{"formula": "NpSb (neptunium antimonide)", "sg": "#225", "xc": "optB88-vdW", "average DOS within approximately ±0.2 eV of the Fermi level [states/eV per atom]": 3.250, "average Fermi velocity [10⁵ m/s]": 0.569, "spin polarisation near the Fermi level [%]": 96.64, "highest spin moment of any atom [Bohr magnetons]": 3.822, "expt.": "ordered moment = 2.5 μB (NaCl type, for Np)"}
{"formula": "Mn3Si (trimanganese silicide)", "sg": "#221", "case": "at the lattice parameters of Mn3Ge", "xc": "r²SCAN", "average DOS within approximately ±0.2 eV of the Fermi level [states/eV per atom]": 0.651, "average Fermi velocity [10⁵ m/s]": 2.767, "spin polarisation near the Fermi level [%]": -49.35, "GH [GPa]": 76.34, "VRH-averaged elastic modulus E [GPa]": 182.1, "elastic modulus C11 [GPa]": 164.1}
{"formula": "RuTi2O6", "sg": "#149", "case": "+1.5% equibiaxial strain in (0001)", "xc": "BLYP", "average DOS within approximately ±0.2 eV of the Fermi level [states/eV per atom]": 0.390, "spin polarisation near the Fermi level [%]": -65.04, "highest spin moment of any atom [Bohr magnetons]": 1.184}
{"formula": "NbRu2Al3", "sg": "#123", "case": "strained +3.38% in shear between [001] and [100]", "xc": "MS-PBEl", "average DOS within approximately ±0.2 eV of the Fermi level [states/eV per atom]": 0.689, "strain energy [meV/atom]": 6.352, "tangential stress [GPa]": 4.186}
{"formula": "LuS (lutetium monosulfide)", "sg": "#194", "xc": "GGA-PBEsol", "average DOS within approximately ±0.2 eV of the Fermi level [states/eV per atom]": 0.268}
{"formula": "Y3IrAl3SnGe", "sg": "#174", "case": "under uniaxial strain of +0.75% in the [11-20] direction", "xc": "GGA-PBEsol", "average DOS within approximately ±0.2 eV of the Fermi level [states/eV per atom]": 0.260, "strain energy [meV/atom]": 0.460, "uniaxial stress (tension positive) [GPa]": 0.971}
{"formula": "NaPdTl2F6", "sg": "I4/mmm", "xc": "r²SCAN", "average DOS within approximately ±0.2 eV of the Fermi level [states/eV per atom]": 0.507}
{"formula": "MgPd3", "sg": "#194", "xc": "TASK", "average DOS within approximately ±0.2 eV of the Fermi level [states/eV per atom]": 0.893}
{"formula": "NiZrGeAs", "sg": "#129", "case": "strained +0.75% in shear between [110] and [001]", "xc": "r²SCAN", "average DOS within approximately ±0.2 eV of the Fermi level [states/eV per atom]": 0.597, "spin polarisation near the Fermi level [%]": -53.66, "highest spin moment of any atom [Bohr magnetons]": 0.272}
{"formula": "NiRu", "sg": "Pm-3m", "case": "on the lattice of NiCu", "xc": "GGA-PBEsol", "average DOS within approximately ±0.2 eV of the Fermi level [states/eV per atom]": 0.982, "average Fermi velocity [10⁵ m/s]": 4.673, "elastic modulus C11 [GPa]": 410.2, "elastic modulus C12 [GPa]": 458.0, "elastic modulus C44 [GPa]": 289.3, "highest spin moment of any atom [Bohr magnetons]": 0.000}
{"formula": "MgZr4N5", "sg": "#87", "xc": "DFT-LDA", "average DOS within approximately ±0.2 eV of the Fermi level [states/eV per atom]": 0.222}
{"formula": "MnCo2Pt4Ni", "sg": "#10", "xc": "r²SCAN", "average DOS within approximately ±0.2 eV of the Fermi level [states/eV per atom]": 0.702, "spin polarisation near the Fermi level [%]": -48.13, "highest spin moment of any atom [Bohr magnetons]": 3.818}
{"formula": "Mg2Pd2Ga", "sg": "#71", "xc": "DFT-LDA", "average DOS within approximately ±0.2 eV of the Fermi level [states/eV per atom]": 0.361}
{"formula": "YHfFe2CGe2", "sg": "#8", "case": "under 7.5 GPa pressure", "xc": "DFT-LDA", "average DOS within approximately ±0.2 eV of the Fermi level [states/eV per atom]": 0.505}
{"formula": "Ir2InB", "sg": "#63", "xc": "vdW-DF-C09", "average DOS within approximately ±0.2 eV of the Fermi level [states/eV per atom]": 0.302}
{"formula": "Ca2LaInSi", "sg": "I4mm", "case": "-1.5% biaxial strain in the (001) plane", "xc": "r2SCAN+rVV10", "average DOS within approximately ±0.2 eV of the Fermi level [states/eV per atom]": 0.917}
{"formula": "V2GaSi", "sg": "#194", "xc": "r²SCAN", "average DOS within approximately ±0.2 eV of the Fermi level [states/eV per atom]": 0.849, "GH [GPa]": 49.01, "VRH-averaged elastic modulus E [GPa]": 131.0, "elastic modulus C11 [GPa]": 154.8, "elastic modulus C12 [GPa]": 117.4, "elastic modulus C13 [GPa]": 117.6}
{"formula": "MnAu3Ga", "sg": "#11", "case": "FM", "xc": "r²SCAN", "average DOS within approximately ±0.2 eV of the Fermi level [states/eV per atom]": 0.278, "spin polarisation near the Fermi level [%]": -7.87, "highest spin moment of any atom [Bohr magnetons]": 4.106}
{"formula": "SrMoFeP2", "sg": "I-4m2", "xc": "DFT-LDA", "remark": "doubtful: it relaxed to a cell whose proportions differ from the given one's by over 8%", "average DOS within approximately ±0.2 eV of the Fermi level [states/eV per atom]": 0.802, "spin polarisation near the Fermi level [%]": -25.84, "highest spin moment of any atom [Bohr magnetons]": 1.403}
{"formula": "Ru4PtGa5", "sg": "#123", "xc": "HISS", "average DOS within approximately ±0.2 eV of the Fermi level [states/eV per atom]": 0.336}
{"formula": "ordered Sr0.5Ca0.5N2", "sg": "#5", "case": "under 4 GPa pressure", "xc": "GGA-PBEsol", "average DOS within approximately ±0.2 eV of the Fermi level [states/eV per atom]": 0.405}
{"formula": "Co3Ni4Pd", "sg": "#10", "xc": "r²SCAN", "average DOS within approximately ±0.2 eV of the Fermi level [states/eV per atom]": 0.872, "spin polarisation near the Fermi level [%]": -69.43, "highest spin moment of any atom [Bohr magnetons]": 2.030}
{"formula": "Y2O", "sg": "P-3m1", "xc": "GGA-PBEsol", "average DOS within approximately ±0.2 eV of the Fermi level [states/eV per atom]": 1.029, "average Fermi velocity [10⁵ m/s]": 2.747, "GH [GPa]": 33.84, "VRH-averaged elastic modulus E [GPa]": 89.62, "elastic modulus C11 [GPa]": 164.3, "elastic modulus C12 [GPa]": 40.85}
{"formula": "NiPt6In", "sg": "#123", "xc": "MGGAC", "average DOS within approximately ±0.2 eV of the Fermi level [states/eV per atom]": 1.164}
{"formula": "Ir7Al3", "sg": "#12", "case": "+2% equibiaxial strain in (010)", "xc": "GGA-PBEsol", "average DOS within approximately ±0.2 eV of the Fermi level [states/eV per atom]": 0.649, "strain energy [meV/atom]": 12.64}
{"formula": "LaCr2Si2", "sg": "#139", "case": "under uniaxial strain of +1.6% in the [110] direction", "xc": "BEEF-vdW", "average DOS within approximately ±0.2 eV of the Fermi level [states/eV per atom]": 0.563, "highest spin moment of any atom [Bohr magnetons]": 2.364}
{"formula": "Mn2MoN", "sg": "R-3m", "xc": "HSE", "remark": "not the ground state", "average DOS within approximately ±0.2 eV of the Fermi level [states/eV per atom]": 0.469, "spin polarisation near the Fermi level [%]": -15.58, "highest spin moment of any atom [Bohr magnetons]": 2.831}
{"formula": "Sr2WTiO6", "sg": "#12", "xc": "GGA-PBEsol", "average DOS within approximately ±0.2 eV of the Fermi level [states/eV per atom]": 0.276, "GH [GPa]": 96.60, "VRH-averaged elastic modulus E [GPa]": 247.9, "Voigt-Reuss-Hill Poisson ratio ν_VRH": 0.283, "longitudinal wave velocity of the polycrystalline aggregate [km/s]": 6.812, "isotropic aggregate VS [km/s]": 3.747}
{"formula": "Nb4CrMoB4", "sg": "#83", "xc": "GGA-PBEsol", "average DOS within approximately ±0.2 eV of the Fermi level [states/eV per atom]": 0.334, "GH [GPa]": 199.1, "VRH-averaged elastic modulus E [GPa]": 482.2, "elastic modulus C11 [GPa]": 548.9, "elastic modulus C12 [GPa]": 129.6, "elastic modulus C13 [GPa]": 161.0}
{"formula": "LaZrAgN", "sg": "Cmcm", "case": "-2% biaxial strain in the (100) plane", "xc": "vdW-DF-C09", "average DOS within approximately ±0.2 eV of the Fermi level [states/eV per atom]": 0.667}
{"formula": "Rh2Pd3", "sg": "#166", "case": "under 4 GPa pressure", "xc": "WC", "average DOS within approximately ±0.2 eV of the Fermi level [states/eV per atom]": 1.729}
{"formula": "Pb7Bi2", "sg": "#162", "case": "-0.8% equibiaxial strain in (0001)", "xc": "optB88-vdW", "remark": "doubtful: the k-mesh, or the interpolation on it, may be too coarse", "average DOS within approximately ±0.2 eV of the Fermi level [states/eV per atom]": 0.629}